BaAlGeF [P4/nmm], (101) surface
functional: DFT (r2SCAN)
surface energy σ: 0.64 J m-2

Fe3Ni2(101) surface [I4/mmm, no. 139]
functional: DFT (r2SCAN)
surface energy σ: 2.56 J m-2

CaCdPb(20-21) surface [P-62m, no. 189]
functional: DFT (r2SCAN)
surface energy σ: 0.65 J m-2

CsAu3Ga2 [Pnma], (100) surface
functional: DFT (r2SCAN)
surface energy σ: 0.48 J m-2

HoIr3Ge7 [R-3c], (11-23) surface
functional: r²SCAN+rVV10
surface energy σ: 1.44 J m-2

GeSi3(110) surface [P-4m2, no. 115]
functional: DFT (r2SCAN)
surface energy σ: 1.56 J m-2

Li5Mg2Ag5(001) surface [C2/m, no. 12]
functional: DFT (r2SCAN)
surface energy σ: 0.75 J m-2

delafossite silver iron oxide(01-12) surface [R-3m, no. 166]
functional: r²SCAN+U
surface energy σ: 0.76 J m-2

Sr6MgZr(BO3)6(3-2-12) surface [R-3, no. 148]
functional: DFT (r2SCAN)
surface energy σ: 0.85 J m-2

TiVW2 [Immm], (001) surface
functional: DFT (r2SCAN)
surface energy σ: 2.77 J m-2

NdMg4Ga2(041) surface [Cmmm, no. 65]
functional: DFT (r2SCAN)
surface energy σ: 0.96 J m-2

Re2C [P63/mmc], (20-21) surface
functional: DFT (r2SCAN)
surface energy σ: 3.86 J m-2

HoPt4(001) surface [Imma, no. 74]
functional: DFT (r2SCAN)
surface energy σ: 1.91 J m-2

Y3SnC(110) surface [Pm-3m, no. 221]
functional: DFT (r2SCAN)
surface energy σ: 1.32 J m-2

Cu2AlBS4 [I-4], (101) surface
functional: DFT (r2SCAN)
surface energy σ: 0.48 J m-2

langasite-type barium niobium gallium silicate(10-10) surface
functional: DFT (r2SCAN)
surface energy σ: 1.04 J m-2

Th2Hg3Sn3(112) surface [Pmmm, no. 47]
functional: DFT (r2SCAN)
surface energy σ: 0.75 J m-2

Sc4Ga2O(001) surface [I4/mmm, no. 139]
functional: DFT (r2SCAN)
surface energy σ: 0.97 J m-2

Ca3ZnO [Imma], (101) surface
functional: DFT (r2SCAN)
surface energy σ: 0.64 J m-2

TlMoO2(PO4) [Fddd, no. 70], (010) surface
functional: DFT (r2SCAN)
surface energy σ: 0.37 J m-2

MnFe4(011) surface [Fmmm, no. 69]
functional: DFT (r2SCAN)
surface energy σ: 2.22 J m-2

wurtzite-derived Zn3WN4(120) surface
functional: DFT (r2SCAN)
surface energy σ: 1.07 J m-2

chalcopyrite-type CuPN2(101) surface
functional: r²SCAN+rVV10
remark: may be polar
surface energy σ: 2.04 J m-2

LaPd3H6 [R3], (10-17) surface
functional: r²SCAN+rVV10
surface energy σ: 0.89 J m-2

Hf2CuGe4 [Cmcm], (010) surface
functional: r²SCAN+rVV10
surface energy σ: 1.56 J m-2

LaSc3Te6(20-1) surface [P21/m, no. 11]
functional: r²SCAN+rVV10
surface energy σ: 0.62 J m-2

Y2GeP(111) surface [Cmcm, no. 63]
functional: DFT (r2SCAN)
surface energy σ: 0.88 J m-2

Zn2Ge3O8(11-22) surface [P63mc, no. 186]
functional: r²SCAN+U
surface energy σ: 1.26 J m-2

Sr6BiAl(BO3)6(11-20) surface [R-3, no. 148]
functional: DFT (r2SCAN)
surface energy σ: 0.99 J m-2

RbScTe2(10-17) surface [R-3m, no. 166]
functional: DFT (r2SCAN)
surface energy σ: 0.30 J m-2

full-Heusler Cu2MnSn(110) surface
functional: DFT (r2SCAN)
surface energy σ: 0.96 J m-2

Cs2AgSbCl6 double perovskite [Fm-3m], (311) surface
functional: r²SCAN+rVV10
remark: perhaps lowered by a distortion
surface energy σ: 0.30 J m-2